First-principles data

Calculations on holes in In(TeO3)Cl (P21/c) with r²SCAN with spin–orbit coupling yield a 300 K Seebeck coefficient when doped to 1e+18 carriers per cubic centimeter of 696 uV/K, a 300 K Seebeck coefficient when doped to 1e+19 carriers per cubic centimeter of 498 uV/K, a 300 K Seebeck coefficient when doped to 1e+20 carriers per cubic centimeter of 301 uV/K and a 300 K Seebeck coefficient when doped to 1e+21 carriers per cubic centimeter of 111 uV/K.
Calculations on electrons as charge carriers in ordered Cd0.875Zn0.125Te (F-43m) with r²SCAN with spin–orbit coupling yield a 300 K Seebeck coefficient when doped to 1e+18 carriers per cubic centimeter of -198 uV/K and a 300 K Seebeck coefficient when doped to 1e+19 carriers per cubic centimeter of -65 uV/K.
With r²SCAN with spin–orbit coupling, we obtain for holes in La6Al2GeS14 (P3) a 300 K Seebeck coefficient when doped to 1e+18 carriers per cubic centimeter of 495 uV/K, a 300 K Seebeck coefficient when doped to 1e+19 carriers per cubic centimeter of 301 uV/K, a 300 K Seebeck coefficient when doped to 1e+20 carriers per cubic centimeter of 139 uV/K and a 300 K Seebeck coefficient when doped to 1e+21 carriers per cubic centimeter of 43 uV/K.
With r²SCAN with spin–orbit coupling, we obtain for electrons as charge carriers in CsLaCdTe3 (Cmcm) a 300 K Seebeck coefficient when doped to 1e+18 carriers per cubic centimeter of -511 uV/K, a 300 K Seebeck coefficient when doped to 1e+19 carriers per cubic centimeter of -316 uV/K, a 300 K Seebeck coefficient when doped to 1e+20 carriers per cubic centimeter of -136 uV/K and a 300 K Seebeck coefficient when doped to 1e+21 carriers per cubic centimeter of -36 uV/K.
With r²SCAN with spin–orbit coupling, we obtain for holes in Ba2P7Cl (P21/m) a 300 K Seebeck coefficient when doped to 1e+18 carriers per cubic centimeter of 546 uV/K, a 300 K Seebeck coefficient when doped to 1e+19 carriers per cubic centimeter of 349 uV/K, a 300 K Seebeck coefficient when doped to 1e+20 carriers per cubic centimeter of 166 uV/K and a 300 K Seebeck coefficient when doped to 1e+21 carriers per cubic centimeter of 45 uV/K.
Calculations on holes in SnICl (Pnma) with r²SCAN with spin–orbit coupling yield a 300 K Seebeck coefficient when doped to 1e+18 carriers per cubic centimeter of 681 uV/K, a 300 K Seebeck coefficient when doped to 1e+19 carriers per cubic centimeter of 483 uV/K, a 300 K Seebeck coefficient when doped to 1e+20 carriers per cubic centimeter of 286 uV/K and a 300 K Seebeck coefficient when doped to 1e+21 carriers per cubic centimeter of 104 uV/K.
With r²SCAN with spin–orbit coupling, we obtain for holes in SrGa2O(BO3)2 (R32) (remark: The holes are so heavy that they may hop rather than move in bands, which the calculation assumes) a 300 K Seebeck coefficient when doped to 1e+18 carriers per cubic centimeter of 815 uV/K, a 300 K Seebeck coefficient when doped to 1e+19 carriers per cubic centimeter of 617 uV/K, a 300 K Seebeck coefficient when doped to 1e+20 carriers per cubic centimeter of 418 uV/K and a 300 K Seebeck coefficient when doped to 1e+21 carriers per cubic centimeter of 218 uV/K.
With r²SCAN with spin–orbit coupling, we obtain for electrons as charge carriers in Ga2AlAsTe3 (Cm) (remark: The undoped crystal's own electrons and holes change the coefficient by 10 μV/K or more up to 10¹⁸ per cm³ at 600 K and up to 10¹⁹ at 900 K, and the second set's often at heavier doping and lower temperature too. Those values hang on the gap, and on giving electrons and holes the same relaxation time. r2SCAN usually makes a gap too narrow. HSE06 gives these bands a gap of 0.75 eV) a 300 K Seebeck coefficient when doped to 1e+18 carriers per cubic centimeter of -435 uV/K, a 300 K Seebeck coefficient when doped to 1e+19 carriers per cubic centimeter of -247 uV/K, a 300 K Seebeck coefficient when doped to 1e+20 carriers per cubic centimeter of -104 uV/K and a 300 K Seebeck coefficient when doped to 1e+21 carriers per cubic centimeter of -31 uV/K.